Computed values

When a freestanding sheet of SnCuO$_{2}$ (P4mm, no. 99) (4-layer) is calculated with PBE+U (remark: doubtful), the density of states N(E) averaged over approximately E$_{F}$ ± 0.2 eV is 0.349 states/eV per atom.
When the (10-11) surface of potassium metaantimonate (R-3, no. 148) (9.1 Å thick) is calculated with PBEsol+D3 (remark: doubtful: it includes the strain energy of another functional's geometry), the surface energy is 0.98 J/m^2.
We ran DFT-LDA on Pt2Mo-type VNi$_{2}$ (Immm, no. 71) (remark: doubtful: it includes the strain energy of another functional's geometry) and found that its formation enthalpy is -0.26 eV/atom.
We ran r2SCAN+rVV10 on a freestanding sheet of NiO$_{8}$ICl (R3, no. 146) (1 layer thick) and found that its cleavage energy E$_{cl}$ is 0.24 J/m^2.
When the (001) surface of delta-titanium mononitride (10.5 Å thick) is calculated with GGA-PBEsol, the density of states N(E) averaged over approximately E$_{F}$ ± 0.2 eV is 0.414 states/eV per atom.
We ran GGA-PBEsol on the (11-20) surface of WMoN (R3m) (4.3 Å film) and found that its nearest-neighbor distance averaged over all atoms is 1.982 angstrom, its slab thickness d between the centres of the outermost atoms is 3.242 angstrom and its shortest interatomic distance is 1.937 angstrom.
We ran GGA-PBEsol on the (001) surface of calcium acetylide (Cmcm, no. 63) (11.9 Å thick) and found that its density of states N(E) averaged over approximately E$_{F}$ ± 0.2 eV is 0.241 states/eV per atom.
We ran GW (G₀W₀@PBEsol) on ordered W$_{0.25}$Mo$_{0.75}$Te$_{1.5}$S$_{0.5}$ (Pm, no. 6) and found that its computed bandgap energy is 0.93 eV.
When a freestanding sheet of tungsten sulfide selenide (C2/m, no. 12) (3-layer) is calculated with r2SCAN+D3(BJ), the electron affinity is 3.85 eV.
We ran rVV10 on Ga on the Ge site (next to 1 S and 2 Se) in ordered Sn$_{0.25}$Ge$_{0.75}$S$_{0.25}$Se$_{0.75}$ (Pm, no. 6) (1-in-12 replacement) (remark: doubtful) and found that its net magnetic moment of the simulation cell (spin only) is 0.105 Bohr magnetons and its largest on-site spin moment is 0.019 Bohr magnetons.
When ordered PdGe$_{0.5}$Si$_{0.5}$ (Pmn2$_{1}$, no. 31) is calculated with PET-OMAD-S (machine-learned potential) (remark: without LO-TO splitting), the ω$_{max}$(Γ) is 360 1/cm.
We ran GGA-PBE on neutral C on the N site in HfTaCN (R3m, no. 160) (28-atom supercell, elemental reference states) (remark: doubtful: it includes the strain energy of another functional's geometry) and found that its E$_{form}$ is 1.30 eV.
We ran GGA-PBEsol on the (110) surface of CrCo$_{2}$Si (Fm-3m, no. 225) (7.9 Å thick) and found that its work function is 4.84 eV.
When a (110)-oriented slab of ScVSi$_{4}$ (approximately 8 Å thick, indexed in the unit cell of the ordered structure) is calculated with GGA-PBEsol, the density of states N(E) averaged over approximately E$_{F}$ ± 0.2 eV is 0.662 states/eV per atom.
When Ca$_{4}$Zr$_{4}$S$_{7}$O$_{5}$ (P1, no. 1) is calculated with SevenNet-l3i5 (machine-learned potential), the modulus of rigidity (Hill average) is 26.37 GPa, the Young's modulus (Voigt–Reuss–Hill average) is 69.16 GPa, the highest Gamma-point phonon wavenumber of the calculated cell is 708.4 1/cm, the VRH Poisson's ratio is 0.311, the isotropic aggregate V$_{P}$ is 5.253 km/s and the transverse acoustic velocity v$_{T}$ in polycrystalline form is 2.748 km/s.
When ordered TaAs$_{0.75}$P$_{0.25}$ (C2, no. 5) is calculated with PET-OMAD-S (machine-learned potential), the transverse acoustic velocity v$_{T}$ in polycrystalline form is 2.789 km/s and the Debye temperature Θ$_{D}$ from the average sound velocity is 362.3 K.
When Sn$_{2}$SiGe$_{3}$ (P3m1, no. 156) is calculated with MACE-MPA-0 (machine-learned potential), the modulus of rigidity (Hill average) is 22.78 GPa, the Young's modulus (Voigt–Reuss–Hill average) is 60.43 GPa, the C$_{11}$ is 91.97 GPa, the C$_{12}$ is 44.42 GPa, the C$_{13}$ is 38.07 GPa and the C$_{33}$ is 96.62 GPa.
We ran PET-OMat-S (machine-learned potential) on SrBiO$_{2}$Cl (Cmcm, no. 63) and found that its atomic volume is 21.0 A^3/atom.
When Fe on the Ru site in RuAl$_{2}$ (I4/mmm, no. 139) (doped at 1 in 9, biaxially strained by -0.5% in the (001) plane) is calculated with TPSS (remark: doubtful: it includes the strain energy of another functional's geometry), the substitution energy is 1.01 eV.
We ran GGA-PBEsol on Se on the As site in In$_{3}$AsSb$_{2}$ (P-3m1, no. 164) (1-in-4 replacement) and found that its substitution energy is -0.87 eV.
When a neutral vacant Mg site (site 3 of 3) in Mg$_{5}$ZnO$_{6}$ (Cmmm, no. 65) (24 atoms per supercell) is calculated with MS2 (remark: doubtful), the net magnetic moment of the simulation cell (spin only) is 1.917 Bohr magnetons.
When the (111) surface of antifluorite dipotassium sulfide (4.3 Å thick) is calculated with DFT-LDA, the surface energy is 0.29 J/m^2.
When the (001) surface of cubic scandium mononitride (6.8 Å thick) is calculated with PET-OMat-S (machine-learned potential), the surface energy is 1.17 J/m^2.
When a sheet of HfTiS2Se2 (Pm) (2 layers) is calculated with DFT-LDA (remark: doubtful), the work function is 5.64 eV.
When the (001) surface of TiMoSi$_{4}$ (P2/c, no. 13) (8.9 Å thick) is calculated with r²SCAN (remark: doubtful: it includes the strain energy of another functional's geometry), the surface energy is 1.87 J/m^2.
We ran GGA-PBE on the (100) surface of LaNiGa$_{2}$ (Cmmm, no. 65) (4.3 Å thick) and found that its surface energy is 1.11 J/m^2.
We ran MACE-MPA-0 (machine-learned potential) on the (100) surface of CaMnSi (P4/nmm, no. 129) (9.8 Å thick) and found that its surface energy is 1.11 J/m^2.
We ran DFT-LDA on Ti$_{4}$Co$_{7}$Ge$_{6}$ (Im-3m, no. 229) (remark: doubtful) and found that its density of states N(E) averaged over approximately E$_{F}$ ± 0.4 eV is 0.635 states/eV per atom.
When Zn on the Al site in D019 yttrium trialuminide (1-in-18 replacement) is calculated with r²SCAN (remark: doubtful: it includes the strain energy of another functional's geometry), the substitution energy is 0.24 eV.
When Nb on the Ta site in Ta$_{2}$VC$_{3}$ (I4/mmm, no. 139) (with 25% niobium) is calculated with TPSS (remark: doubtful: the k-mesh, or the interpolation on it, may be too coarse), the density of states N(E) averaged over approximately E$_{F}$ ± 0.4 eV is 0.448 states/eV per atom.
We ran PET-OMat-S+D3(BJ) (machine-learned potential) on Zn2PCl (P3m1) and found that its atomic volume is 22.1 A^3/atom.
We ran GGA-PBE on Ni6Al5In4 (R3) and found that its density of states N(E) averaged over approximately E$_{F}$ ± 0.4 eV is 0.316 states/eV per atom and its energy relative to the composition-weighted average of Ni$_{2}$In$_{3}$ and Ni$_{2}$Al$_{3}$ in their P-3m1 forms is 49.09 meV/atom.